near-interface Si vacancy in SiO2/Si0.5Ge0.5(001) with the Si0.5Ge0.5 strained to match Si, in the Si0.5Ge0.5, 4.9 Å away from interface 1, site bonded to 2 germanium and 2 silicon atoms by TASK (remark: one site in one model; a nearby site is lower; a lower state of another sort isn't counted; a broken-symmetry spin state; the same calculation in HSE06 missed its lab check) → trap energy ET − EV for the 0/-1 transition, with respect to the Si0.5Ge0.5 valence band 0.03 eV
AlH(CH3)2(ads) → AlH(CH3)(ads) + CH3(ads) on iPr-dad-precovered Al/Ni-terminated NiAl(110) (1.2 iPr-dad per nm²), 1.64 nm² cell, iPr-dad: 1,4-diisopropyl-1,4-diazabutadiene by optB88-vdW//rev-vdW-DF2 (remark: this method puts whole depositions too far uphill) → energy of reaction with all species adsorbed separately 0.48 eV
tetragonal O3SrTi (space group #140), point defect Zn_Ti, charge -1, spin 1/2, about C1 symmetry, nucleus: O with 1 Ti at 1.96 Å, 1 Zn at 2.15 Å and 3 Sr at 2.51 to 3.01 Å, with the most spin by DFT-HSE06 (remark: this charge is never the stable one; some of the distortion may be the host's own) → smallest-magnitude principal value of the ¹⁷O hyperfine tensor 43.2 MHz, principal component of A(¹⁷O) with the second-largest magnitude 44.1 MHz, largest-magnitude principal value of the ¹⁷O hyperfine tensor -203 MHz, core-polarisation term of the isotropic ¹⁷O HFCC 71.4 MHz
reaction 1/2 [RuF5]2(g) + 5/4 SiH4(g) → Ru(s) + 5/4 SiF4(g) + 5/2 H2(g) by optB88-vdW//rev-vdW-DF2 (remark: this method missed its lab check, putting depositions too far uphill) → reaction free energy at 200 °C with each gas at 1 bar -10.87 eV, reaction free energy at 300 °C with each gas at 1 bar -11.09 eV, reaction free energy at 400 °C with each gas at 1 bar -11.30 eV